* Nb5Ni (space group P4/mmm, tetragonal): r²SCAN D(E) averaged from about 0.2 eV below to about 0.2 eV above EF 1.132 states/eV per atom
* AuCu4In (space group P3m1): HSE (remark: doubtful) D(E) averaged from about 0.2 eV below to about 0.2 eV above EF 0.233 states/eV per atom